{"formula": "(101) surface of α-cristobalite SiO₂ with 4.9 Q³ silanols/nm²", "case": "band of the O-H stretch of hydrogen-bonded OH bonded to Si (the higher in wavenumber of 2 such; one mode per cell) at the reacting site after the step O-H* + SiMe3(OEt) → O-SiMe2(OEt)* + CH4, simulation cell of 1.6 nm²", "xc": "r2SCAN+rVV10", "remark": "such values missed their lab check in r2SCAN+rVV10; the product may have lower forms; rough for a hydrogen-bonded group", "band position with Morse anharmonic correction [cm⁻¹]": 3330}
{"formula": "surface-hydroxylated α-Al₂O₃(0001) with bridge-bonded OH at an areal density of 15.3 nm⁻²", "case": "band of the O-H stretch of hydrogen-bonded OH bonded to two Al (the lower in wavenumber of 2 such; one mode per cell) at the reacting site after the step O-H* + MoOCl4 → O-MoOCl3* + HCl, simulation cell of 1.4 nm²", "xc": "r2SCAN+rVV10", "remark": "such values missed their lab check in r2SCAN+rVV10; the product may have lower forms; rough for a hydrogen-bonded group", "band position with Morse anharmonic correction [cm⁻¹]": 3370}
{"formula": "β-Si3N4(0001) with 6.0 NH2 and 6.0 NH per nm²", "case": "band of the N-H stretch of weakly hydrogen-bonded NH bonded to two Si (one mode per cell) at the reacting site before the step N-H* + N-HfCl3* → (N)2HfCl2* + HCl (earlier: HfCl4 binds at N-H and loses Cl as HCl), 1.5 nm² cell", "xc": "r2SCAN+rVV10", "remark": "such values missed their lab check in r2SCAN+rVV10; rough for a hydrogen-bonded group", "band position with Morse anharmonic correction [cm⁻¹]": 3328}